| formula | symmetry | system | functional | remark | result |
|---|---|---|---|---|---|
| cluster of 3 Au atoms on Ru(0001) | - | lowest form found, unreacted with the surface | r2SCAN+rVV10 | this method missed its lab check; the program warned about an electronic state | energy released per atom when isolated adatoms aggregate into the cluster (positive if exothermic) 0.11 eV; detachment energy of one atom to an isolated adatom 0.23 eV; E_f/atom, referenced to the bulk metal -0.05 eV; average binding energy per atom of the supported cluster, free-atom reference (positive = bound) 3.87 eV |
| gas-phase ion-pair formation e⁻ + GeHEt3 → GeEt3⁺ + H⁻ + e⁻ | - | - | B2GP-PLYP-D3(BJ)//ωB97X-D3(BJ) | not checked against measurements | reaction threshold energy from thermochemistry at 0 K 9.07 eV |
| monoclinic gallium aluminum nitride (GaAl₇N₈) | Cm, #8 | interstitial Ta (Taᵢ), an ordered alloy | HSE | a lower state may be missing; this method missed its lab check | maximum stable charge state 5 e; minimum stable charge state -1 e |
| anatase TiO2 with 1 Hf for Ti in 8 formula units | - | (001) film at +2% biaxial strain, space group P2, the ideal anatase cell's axes a ≤ b | GGA-PBEsol | not checked against measurements | a 3.871 Å; b-axis lattice constant 3.871 Å; lattice constant c 9.441 Å; cell volume divided by the number of formula units 35.36 Å^3; largest cell-angle deviation Δθ_max from 90° 0.2 deg |
| Au-for-W substitution in amorphous WN | - | mean over sites | PBEsol on r2SCAN geometries | not checked against measurements; a learned potential made the glass; some hops differ from the host atom's; only 2 sites gave a value; sites were chosen for an easy hop of the host's atom | E_bind to an adjacent W vacancy (> 0 for attraction) -0.41 eV |
| extra H atom at an interstitial site near the amorphous HfO₂/amorphous In₂O₃ interface | - | 0.9 Å into the amorphous HfO2 from interface 2, bonded to 1 O at charge +1, bonded to 2 In at charge -1 | HISS | one site in one model; shallow levels aren't counted | stable defect charge from VBM to CBM of amorphous In₂O₃ 1 e |
| gaseous AsH2(SMe)⁻ | - | doublet, anion of: (methanethiolato)arsine | ωB97X-D3(BJ) | - | Hirshfeld charge on As -0.28 e; stockholder (Hirshfeld) charge on each H atom attached solely to the central As -0.06 e; Hirshfeld charge on the methanethiolato ligand -0.59 e; Hirshfeld Nα − Nβ for the As atom 0.60; Hirshfeld spin population per terminal H on the central As 0.02; Hirshfeld spin population on the methanethiolato ligand 0.36 |
| the aqueous cleavage of the Si-H bond of Si(OSiH3)(SiH3)(OH)-H (a cluster model of silicon with oxygen) by HF | - | 3 further explicit waters, etchant at 1 mol/L, associative path | ωB97M-V/C-PCM//B3LYP-D4 | this method missed its lab check | Gibbs free energy of the reactant complex relative to the separated reactants at 25 °C 22.9 kJ mol⁻¹; free energy of TS1 with respect to the isolated reactants at 25 °C (Si–F formation with 3 H transfers) 65.8 kJ mol⁻¹; Gibbs energy of the addition intermediate at 25 °C measured from the isolated reactants 17.7 kJ mol⁻¹; Gibbs energy ΔG of the second TS (silicon–hydrogen bond cleavage and 3 hydrogen transfers) relative to the separate reactants at 25 °C 76.4 kJ mol⁻¹; relative free energy of the product complex (PC) at 25 °C, with the sum of the isolated reactants set to zero -87.5 kJ mol⁻¹ |